Computed values

* WTaB (110) surface in Cmcm, half a plane of W termination above B and, on the other side, half a plane of W termination above Ta: r2SCAN average surface energy of the two slab faces 4.28 J/m^2, average isotropic surface stress (positive = tensile) 3.2 N/m
* La3MgO in Pm-3m, (100) surface, ending in LaMg over La2O and, on the other side, ending in La2O over LaMg: r²SCAN+rVV10 average surface energy of the two slab faces 0.99 J/m^2, average isotropic surface stress (positive = tensile) 0.9 N/m
* Y6MnSi2S14 in P3, (10-10) surface, ending in S over S and Y: r2SCAN average surface energy of the two slab faces 0.68 J/m^2, average isotropic surface stress (positive = tensile) 1.3 N/m
* InAgBaGe₂ (101) surface in I-4m2, half a plane of Ba termination above Ag and, on the other side, half a plane of Ba termination above In: r2SCAN average surface energy of the two slab faces 0.62 J/m^2, average isotropic surface stress (positive = tensile) 1.3 N/m
* MnCrV₆ (011) surface in Amm2, VMn termination above VCr and, on the other side, 2 V termination above 2 V and VCr: r2SCAN average surface energy of the two slab faces 2.68 J/m^2, average isotropic surface stress (positive = tensile) 0.4 N/m
* D03 Co₃Fe (100) surface, FeCo termination above 2 Co and, on the other side, 2 Co termination above FeCo: r2SCAN average surface energy of the two slab faces 2.68 J/m^2, average isotropic surface stress (positive = tensile) 3.0 N/m
* cubic Laves phase Pt₂Y (111) surface, 3 Pt termination above Y and, on the other side, Y termination above Pt: r2SCAN average surface energy of the two slab faces 1.73 J/m^2, average isotropic surface stress (positive = tensile) 1.5 N/m
* Sr3NiNb2O9 in P-3m1, (10-11) surface, ending in half a plane of NiO2 over SrO: r²SCAN+U average surface energy of the two slab faces 1.17 J/m^2, empty surface state depth below E_C 0.85 eV, average isotropic surface stress (positive = tensile) 0.1 N/m
* VPdS₂ (10-11) surface in P-6m2, S termination above V and, on the other side, S termination above Pd: r2SCAN average surface energy of the two slab faces 1.15 J/m^2, average isotropic surface stress (positive = tensile) 1.7 N/m
* hexagonal Al₂BaO₄ (10-11) surface in P6₃, O termination above 2 O and, on the other side, 3 O termination above Al: r2SCAN average surface energy of the two slab faces 1.49 J/m^2, energy of filled surface states above the top of the valence band 1.18 eV, empty surface state depth below E_C 0.49 eV, average isotropic surface stress (positive = tensile) 0.9 N/m
* Y3Ir2 in I4/mcm, (110) surface, ending in Ir over 4 Y and, on the other side, ending in Y8Ir10 over Ir: r2SCAN average surface energy of the two slab faces 1.36 J/m^2, average isotropic surface stress (positive = tensile) 0.7 N/m
* PtDyP (10-10) surface in P-6m2, Dy termination above Pt and, on the other side, P termination above Pt: r2SCAN average surface energy of the two slab faces 1.82 J/m^2, average isotropic surface stress (positive = tensile) 0.8 N/m